crystal & space group & system & functional & remark & result \\
\hline
BaCuCrAs2 & I-4m2 & - & SevenNet-l3i5 (machine-learned potential) & - & average volume per atom 22.1 Å^3/atom \\
hexagonal Ni1 Rh5 & P$\bar{6}$m2 & - & PBEsol+SOC & - & near-Fermi-level density of states (DOS, window half-width ≈ 0.2 eV) 1.765 states/eV per atom; maximum site-projected spin moment 0.550 μ_B; largest absolute orbital contribution to an atom's magnetic moment 0.055 μ_B \\
SnPS3 & R-3 & -3% uniaxial strain along [11-20] & rVV10 & - & calculated smallest valence-to-conduction band gap at the same k-point 1.470 eV \\
Pt6ZnSb & Fm-3m & - & HSE06 & without LO-TO splitting & highest-frequency Γ mode without LO–TO splitting 197 cm-1 \\
orthorhombic Cd1 Cu2 S2 Sn1 Te2 & Fmm2 & at 1 GPa & r2SCAN+SOC & - & average volume per atom 25.0 Å^3/atom \\
Ag2PbSeTe2 & Cmc21 & - & PBEsol & - & lowest optical phonon frequency at Γ (imaginary shown as negative) 16.78 cm-1 \\
chalcopyrite copper aluminum diselenide & - & - & PBEsol & doubtful & c-axis lattice thermal conductivity at room temperature 6.506 W m⁻¹ K⁻¹ \\
orthorhombic C1 Ge5 Sn2 & Cmm2 & +0.8% equibiaxial strain in (100) & PET-OMat-S (machine-learned potential) & - & lowest optical phonon frequency at Γ (imaginary shown as negative) 33.79 cm-1 \\